Simulation summary

According to PBE0-D3(BJ)//ωB97X-D3(BJ), cleavage of the NCl–Br bond in gas-phase NClBr (remark: not checked against measurements) has a 0 K bond dissociation energy of 1.49 eV.

At the PBEsol level, rutile TiO2 with 1 La for Ti and 1 V for Ti in 8 formula units (lowest arrangement found, stress-free, space group P1, the ideal rutile cell's axes a ≤ b, single domain at 0 K and fixed strain) (remark: the same calculation in r2SCAN+rVV10 missed its lab check; the rutile cell is partly reconstructed; the cell is polar, so this may be a frozen ferroelectric's response; undoped rutile TiO2 comes out much too soft) shows an average static permittivity ⟨ε<sub>s</sub>⟩ of 35.1, an ε<sub>s</sub> along a of 32.7, a static dielectric constant along b of 33.8 and a c-axis static dielectric constant of 38.7.

At the RPBE//r2SCAN+rVV10 level, the reaction O-H* + SiMe3(NMe2) → O-SiMe3* + HNMe2 (first ligand exchange) on α-Al<sub>2</sub>O<sub>3</sub>(0001), hydroxylated, 15.3 bridging OH groups/nm² (1.37 nm² simulation cell) (remark: not checked against measurements; the by-product is still bonded) shows a reaction energy ΔE, separated reactants → adsorbed products (before desorption) of 3.03 eV.

At the r2SCAN with semicore states level, a Zn atom (bonded to 4 O at 1.91 to 2.05 Å) in indium zinc oxide (amorphous, 1 In per 3 Zn) (undefected host, quenched structure no. 2) (remark: such values missed their lab check; a learned potential made the glass) shows a C_Q(⁶⁷Zn) of -20.2 MHz.